First-principles data

crystal & case & method & remark & result \\
\hline
bare Mo(110) & reaction NMe2* → NMe* + CH3* (ligand's decomposition on a metal; following HNMe2 → NMe2* + H), 1.12 nm² cell & RPBE//r2SCAN+rVV10 & - & activation barrier 1.40 eV; reverse barrier 2.65 eV \\
Cl-covered Si(111) & reaction SiCl2(g) + Cl* → SiCl3* (insertion in a surface bond) at a surface Si atom, 1.15 nm² cell & RPBE//r2SCAN+rVV10 & not checked against measurements & activation barrier (from the adsorbed state) 1.55 eV; transition-state energy (relative to the separated reactants) 1.70 eV; reverse barrier 1.35 eV; overall barrier (largest rise from any state to a later one) 1.70 eV \\
clean Si(001)-2x1, one C in the nearest non-bonded like site of the top layer & reaction SiH4(g) → SiH3* + H* (dissociative adsorption) at the two atoms of one dimer (bare Si and bare Si), 2.36 nm² surface cell & r2SCAN+rVV10 & this method missed its lab check on barriers & activation barrier (from the adsorbed state) 0.18 eV; transition-state energy (relative to the separated reactants) -0.21 eV; reverse barrier 2.09 eV \\
Ge(001)-2×1:H with one As substituent at the partner site of the first atom's dimer & reaction H* + H* → H2(g) (recombinative desorption) at neighbouring atoms of two dimers in one row (Ge-H and Ge-H), As without H, 2.56 nm² supercell & HSE06-D3(BJ)//r2SCAN+rVV10 & r2SCAN+rVV10 missed its lab check on barriers & activation barrier 1.71 eV; reverse barrier (from the adsorbed products) 0.25 eV \\
non-crystalline Si$_{3}$N$_{4}$ with 4.3 surface NH$_{2}$ and 4.3 surface NH per square nanometer & reaction BuSH → SBu* + H* (by S-H scission, opening one of the surface's Si-N bonds; BuSH = butanethiol), 1.16 nm² supercell & r2SCAN+rVV10 & this method missed its lab check on barriers; its edge-sharing tetrahedra may be unusually reactive; one patch of a glass that a learned potential made; the slab has a lower form & activation barrier (from the adsorbed state) 0.77 eV; transition-state energy (relative to the separated reactants) 0.00 eV \\
W(110) (clean surface) & reaction [C2H3O2]* + WCl5 → Cl* + [C2H3O2]WCl4* at a full inhibitor layer of acetic acid (bound by AcOH → C2H3O2* + ½ H2; 7.4 per nm²), less one molecule per cell,, 1.48 nm² supercell & r2SCAN+rVV10 & not checked against measurements; a structure isn't fully relaxed; from a constrained structure, not a true saddle; the adsorbed precursor is ionized, so this holds only at about one per cell; the true top may be higher & activation barrier (from the adsorbed state) 2.16 eV \\
Si$_{0.5}$Ge$_{0.5}$(001)-(2×1):H, with the reaction site excluded from the H coverage & reaction Cl* + H* → HCl(g) (recombinative desorption) at neighbouring atoms of two dimers in one row (Si-Cl and Si-H), 2.46 nm² surface cell & rev-vdW-DF2//r2SCAN+rVV10 & r2SCAN+rVV10 missed its lab check on barriers; one random arrangement of the alloy & activation barrier 2.74 eV; reverse barrier (from the adsorbed products) -0.09 eV; overall barrier (largest rise from any state to a later one, desorption included) 3.12 eV \\
Ru(0001) (clean surface) & reaction FC6H4NH2 → C6H5FN* + H* (by N-H scission), 1.01 nm² supercell & RPBE//r2SCAN+rVV10 & r2SCAN+rVV10 missed its lab check on barriers & activation barrier (from the adsorbed state) 0.95 eV; transition-state energy (relative to the separated reactants) 0.24 eV \\
clean InP(001)-(2×4) with surface heterodimers & reaction AsH3(g) → AsH2* + H* (dissociative adsorption; AsH2 goes to the In atom and H to the P atom) at the two atoms of one dimer (bare In and bare P), 2.77 nm² surface cell & r2SCAN+rVV10 & this method missed its lab check on barriers & activation barrier (from the adsorbed state) 0.82 eV; transition-state energy (relative to the separated reactants) 0.31 eV; reverse barrier 1.36 eV \\
a-InGaZnO$_{4}$ surface, OH coverage 6.9 nm⁻² & reaction O-TiCl3* + H2O → O-TiCl2(OH)* + HCl (co-reactant's ligand exchange; following O-H* + TiCl4 → O-TiCl3* + HCl; the grafted Ti is bonded to one O and one OH of the surface), 1.16 nm² surface cell & ωB97M-V//r2SCAN+rVV10 & r2SCAN+rVV10 missed its lab check on barriers; one patch of a glass that a learned potential made & activation barrier (from the adsorbed state) 0.63 eV; transition-state energy (relative to the separated reactants) -0.19 eV; reverse barrier (from the adsorbed products) 0.19 eV; overall barrier (largest rise from any state to a later one, desorption included) 0.79 eV \\
clean Si(001)-2x1, one Sn in the nearest non-bonded like site of the top layer & reaction SiH2Cl2(g) → SiHCl2* + H* (dissociative adsorption) at the two atoms of one dimer (bare Si and bare Si), 2.36 nm² surface cell & RPBE//r2SCAN+rVV10 & r2SCAN+rVV10 missed its lab check on barriers & activation barrier (from the adsorbed state) 0.23 eV; transition-state energy (relative to the separated reactants) 0.40 eV; reverse barrier 1.99 eV; overall barrier (largest rise from any state to a later one) 0.40 eV \\
AlN(0001) with three NH$_{2}$ and one NH$_{3}$ per four surface Al atoms & reaction N-H* + Ru(acac)3 → N-Ru(acac)2* + Hacac (Ru(acac)3 = tris(acetylacetonato)ruthenium), 1.00 nm² supercell & rev-vdW-DF2//r2SCAN+rVV10 & r2SCAN+rVV10 missed its lab check on barriers; a higher saddle may lie on the way; crowded by its periodic images; the polar slab has an unscreened field & activation barrier (from the adsorbed state) 1.29 eV; transition-state energy (relative to the separated reactants) 0.54 eV \\
α-cristobalite SiO$_{2}$(101) slab with a surface concentration of 4.9 F atoms per nm² & ligand transfer F* + Hacac → acac* + HF, which hands acac to a top Si atom (originally bonded to 3 O and 1 F), 1.63 nm² surface cell & HSE06-D3(BJ)//r2SCAN+rVV10 & r2SCAN+rVV10 missed its lab check on barriers & activation barrier (from the adsorbed state) 1.26 eV; transition-state energy (relative to the separated reactants) 0.74 eV; reverse barrier (from the adsorbed products) 0.42 eV \\
clean (111) surface of Ir & reaction WCl5 → WCl4* + Cl* (dissociative adsorption), 1.02 nm² surface cell & r2SCAN+rVV10 & this method missed its lab check on barriers & activation barrier (from the adsorbed state) 0.19 eV; transition-state energy (relative to the separated reactants) -3.57 eV; reverse barrier 0.40 eV \\
α-AlF$_{3}$(01$\bar{1}$2), five-coordinated site & ligand transfer F* + Si(CH3)4 → CH3* + SiF(CH3)3, which hands CH3 to a top Al atom (originally bonded to 5 F), 1.92 nm² surface cell & HSE06-D3(BJ)//r2SCAN+rVV10 & r2SCAN+rVV10 missed its lab check on barriers & activation barrier (from the adsorbed state) 1.32 eV; transition-state energy (relative to the separated reactants) 0.43 eV; reverse barrier (from the adsorbed products) 0.92 eV; overall barrier (largest rise from any state to a later one, desorption included) 2.10 eV \\
hydroxylated m-HfO$_{2}$($\bar{1}$11) (2.3 terminal OH nm⁻², 2.3 bridging OH nm⁻²) & reaction O-H* + SiMe3(NMe2) → O-SiMe3* + HNMe2 (first ligand exchange), 1.31 nm² surface cell & rev-vdW-DF2//r2SCAN+rVV10 & r2SCAN+rVV10 missed its lab check on barriers; other bonds change too; the barrier may be largely the molecule's release from another site & activation barrier (from the adsorbed state) 0.65 eV; transition-state energy (relative to the separated reactants) -0.33 eV; reverse barrier (from the adsorbed products) 0.91 eV; overall barrier (largest rise from any state to a later one, desorption included) 0.65 eV \\
amorphous Al2O3 with 7.2 OH per nm² & reaction [C6H6N]* + Mo(C6H6)2 → [C6H6N]Mo(C6H6)* + C6H6 at a full inhibitor layer of aniline (bound by aniline + OH* → C6H6N* + H2O; 4.5 per nm²), 1.11 nm² cell & HSE06-D3(BJ)//r2SCAN+rVV10 & not checked against measurements; a higher saddle may lie on the way; from a constrained structure, not a true saddle; one patch of a glass that a learned potential made; the slab has a lower form & activation barrier (from the adsorbed state) 5.65 eV \\
amorphous TiO$_{2}$ with 4.1×10¹⁴ OH/cm² & reaction Mo(NtBu)2(NMe2)2 → Mo(NtBu)2(NMe2)* + NMe2* (Mo(NtBu)2(NMe2)2 = bis(tert-butylimido)bis(dimethylamido)molybdenum), 1.46 nm² supercell & rev-vdW-DF2//r2SCAN+rVV10 & r2SCAN+rVV10 missed its lab check on barriers; a higher saddle may lie on the way; a lower path may exist; one patch of a glass that a learned potential made; the saddle covers only part of the step; the saddle may be that of another motion & activation barrier (from the adsorbed state) 0.35 eV; transition-state energy (relative to the separated reactants) -1.06 eV \\
2×2 Ga adatom structure of clean GaN(000$\bar{1}$) & reaction AlCl3(g) → AlCl2* + Cl* (dissociative adsorption; AlCl2 goes to the N rest atom and Cl to the Ga adatom) at an adatom and the nearest rest atom (bare Ga and bare N), 1.05 nm² surface cell & RPBE//r2SCAN+rVV10 & r2SCAN+rVV10 missed its lab check on barriers & activation barrier (from the adsorbed state) 0.43 eV; transition-state energy (relative to the separated reactants) -2.54 eV; reverse barrier 1.04 eV \\
dimerized Ge(100)-(2×1) with one terminal Ge-Br bond per dimer atom & etch step (*Ge)2(*GeBr)GeBr + Br2(g) → (*Ge)2GeBr2 + *GeBr2 (Br2 breaking the Ge-Ge dimer bond), 1.28 nm² surface cell & RPBE//r2SCAN+rVV10 & r2SCAN+rVV10 missed its lab check on barriers; a lower path may exist & activation barrier (from the adsorbed state) 1.12 eV; transition-state energy (relative to the separated reactants) 1.24 eV; reverse barrier 0.14 eV; overall barrier (largest rise from any state to a later one) 1.66 eV \\
clean Si(001)-2×1, strained by −1.5% in its plane & reaction Bi (second layer) + Si (top layer) → Bi (top layer) + Si (second layer) (direct exchange between the top two layers; the two bonded atoms swap places directly, with no adatom or vacancy to help), 2.29 nm² cell & r2SCAN+rVV10 & not checked against measurements & activation barrier (from an intermediate) 0.57 eV; reverse barrier 2.00 eV \\
clean InAs(110) & reaction Bi (adatom) + As (top layer) → Bi (top layer) + As (adatom) (an adatom's exchange into the top layer), 1.57 nm² cell & HSE06-D3(BJ)//r2SCAN+rVV10 & not checked against measurements; a lower path may exist & activation barrier 1.16 eV; reverse barrier 0.59 eV \\
clean (111) surface of Cu & reaction aniline → NHPh* + H* (dissociative adsorption), 0.88 nm² surface cell & rev-vdW-DF2//r2SCAN+rVV10 & r2SCAN+rVV10 missed its lab check on barriers & activation barrier (from the adsorbed state) 1.39 eV; transition-state energy (relative to the separated reactants) 0.54 eV; reverse barrier 0.59 eV; overall barrier (largest rise from any state to a later one) 1.39 eV \\
clean TiN (100) facet & reaction SiMe2Cl2 → SiMe2Cl* + Cl* (SiMe2Cl2 = dichlorodimethylsilane), 1.16 nm² supercell & optB88-vdW//r2SCAN+rVV10 & r2SCAN+rVV10 missed its lab check on barriers; a lower path may exist & activation barrier (from the adsorbed state) 0.18 eV; transition-state energy (relative to the separated reactants) -1.26 eV \\